DFT results

## Gd5O12Y3 in I212121, no. 24, temperature: 300, mass of: Y, mass: 157.2
Boltzmann equation in the hybrid HSE06, with Y's mass set to 157.2 results
mean width of the phonons, as a share of their frequency, at 300 K by the Boltzmann equation in HSE06, with one element's mass changed: 1.54 %
share of the lattice thermal conductivity that is tunnelling between modes at 300 K by the Boltzmann equation in HSE06, with one element's mass changed: 7.22 %
share of the heat-carrying phonons' scattering that is by four-phonon collisions at 300 K by the Boltzmann equation in HSE06, with one element's mass changed: 2.4 %
free path beyond which half of the heat is carried at 300 K by the Boltzmann equation in HSE06, with one element's mass changed: 132.7 nm

## Br4Li2Sr (001) surface in Pnma, no. 62
r2SCAN+rVV10 results
ionization potential: 7.07 eV

## Hf3MgN4 in Pm-3m, no. 221
Eliashberg theory (on r2SCAN's linear response, with PBEsol's spin-orbit correction) results
product of λ and the phonons' mean square energy in r2SCAN, with any correction for spin-orbit coupling: 926 meV²
logarithmic mean energy of the phonons that couple: 28.0 meV

## Zr6Tc5Au in Immm
r²SCAN results
net magnetic moment: 0.00 μB per atom